Calculated properties

| formula | case | theory | remark | initial-state contribution to the Ga 1s binding energy shift from the average over Ga atoms in the defect-free film [eV] | Ga 1s binding energy shift without final-state effects, relative to the same atom in the absence of the defect [eV] |
|---|---|---|---|---|---|
| amorphous InGaZnO4 of low density (5.53 g/cm³) | Ga atom (bonded to 4 O; 3.83 Å from the defect) at an O vacancy (charge +2; the missing O was bonded to 1 Ga and 2 Zn; nearest metals Zn at 2.2 Å, Ga at 2.3 Å, Zn at 2.5 Å, Zn at 3.1 Å and Ga at 3.7 Å) | DFT-r2SCAN | not checked against measurements; a learned potential made the glass; without the cell's charged background, about 0.2 eV higher per unit of positive charge; with the core hole its sign may differ | 0.09 | 0.45 |